{"formula": "C-type Y₂O₃", "case": "N-vacancy pair (N_O–Va_Y), charge +1, spin 1/2, on the Y site with 6 O at a mean 2.28 Å, about C1 symmetry, nucleus: Y with 6 O at 2.21 to 2.43 Å and 1 N at 2.87 Å, 2.87 Å from the atom with the most spin", "xc": "PBEsol on HSE06 geometries", "remark": "the isotropic part lacks core polarization", "isotropic ⁸⁹Y hyperfine coupling a [MHz]": 2.60, "axial ⁸⁹Y hyperfine coupling b (A∥ = a + 2b) [MHz]": -0.46}
{"formula": "sapphire (Al₂O₃)", "case": "Y-vacancy pair (Y_Al–Va_O), charge -1, spin 1/2, about C1 symmetry, nucleus: Y with 7 O at 2.12 to 2.99 Å, part of the defect and with the most spin", "xc": "HSE06 hybrid DFT", "remark": "hardly checked against measurements for such a metal; the orbital term is left out, and may be large; the isotropic part lacks core polarization", "isotropic ⁸⁹Y hyperfine coupling a [MHz]": -9.34, "axial ⁸⁹Y hyperfine coupling b (A∥ = a + 2b) [MHz]": -8.48}